CsO4Br (F-43m) | PBEsol | GH: 6.12 GPa | VRH-averaged elastic modulus E: 15.61 GPa | c11: 22.06 GPa | c12: 6.36 GPa | c44: 5.18 GPa
TiNbMo4 (P-3m1) | PET-OMat-S (machine-learned potential) | GH: 59.36 GPa | VRH-averaged elastic modulus E: 162.8 GPa | c11: 292.2 GPa | c12: 165.7 GPa | c13: 184.1 GPa | c33: 247.7 GPa